Computed values

With HSE, we obtain for the point defect Cl(B) in orthorhombic PdNi2B (Cmcm) (1 in 6) (remark: doubtful: it relaxed to a cell whose proportions differ from the given one's by over 8%) a ΔE_sub of 2.7 eV. With PBEsol+DMFT, we obtain for tetragonal Hf4MoPd (P4/mmm) a maximum dynamically screened moment of a d shell in the paramagnetic state of 0.244 μ_B, a max. d-shell μ_inst of 1.761 μ_B and a quasiparticle mass renormalization of 1.056. With HISS, we obtain for a (110)-oriented orthorhombic Mg2Zn3Ga4 surface (Fmmm) (4.4 Å film) (remark: doubtful: the cells may differ in a second way, such as a distortion that only some of them made, so their differences needn't come from the stated change) an E_vac − EF of 4.2 eV. Calculations on a neutral Ga-on-Al antisite in Ga3AlNP3 (P3m1) (32-atom cell) with GGA-PBEsol yield a calculated HOMO-LUMO energy gap ΔEHL of 0.000 eV. With r²SCAN, we obtain for the point defect Zr(Y) in monoclinic Mg5La2Y (C2/m) (1 in 4) an electronic DOS in a window of about ±0.4 eV centered on the Fermi energy of 0.752 states/eV per atom. With SCAN, we obtain for a (010)-oriented monoclinic SnSi8C surface (Cm) (3.7 Å film) an ionization potential (IP) of 5.3 eV. With r2SCAN+rVV10, we obtain for a (100)-oriented orthorhombic Al2PAs surface (Pmn2_1) (9.8 Å film) an ionization potential (IP) of 5.9 eV. With MACE-MPA-0 (machine-learned potential), we obtain for the point defect V(Nb)^{0} (site 1 of 2) in rhombohedral Nb3CN2 (R32) (48-atom cell, from the pure elements) an E_form of 2.1 eV. With mBEEF, we obtain for a (100)-oriented orthorhombic Au2Zn3 surface (Fdd2) (9.2 Å film) an E_vac − EF of 4.8 eV. With r2SCAN+rVV10, we obtain for the point defect Ag(Li) in orthorhombic LiH2AsOF6 (Imma) (1 in 4) (remark: doubtful: it includes the strain energy of another functional's geometry) a ΔE_sub of 4.4 eV. With PET-OMAD-S (machine-learned potential), we obtain for orthorhombic Si2CSn (Ama2) an enthalpy of formation of 0.4 eV atom⁻¹. Calculations on a (11-20)-oriented hexagonal HfZrPd4In2 surface (P-6m2) (4.5 Å film) with r²SCAN yield a mean NN distance of 2.688 Å, a slab thickness d between the centres of the outermost atoms of 2.830 Å and a smallest interatomic separation of 2.636 Å. Calculations on a neutral Sc vacancy in Sc3CuZn3Si2 (P31m) (27-atom cell) with HSE yield an electronic DOS in a window of about ±0.4 eV centered on the Fermi energy of 0.279 states/eV per atom. Calculations on the point defect W(Si) in B2 RuSi (1 in 16) with r2SCAN+SOC yield an electronic DOS in a window of about ±0.4 eV centered on the Fermi energy of 0.343 states/eV per atom. With HSE, we obtain for the point defect Cd(Sn) in hexagonal Ti6PtSn2 (P-62m) (1 in 6) (remark: doubtful) a ΔE_sub of 1.5 eV. Calculations on the point defect Sb(Te) (site 2 of 3) in trigonal Zn4STe3 (P3m1) (1 in 12) with r²SCAN yield a ΔE_sub of 1.6 eV.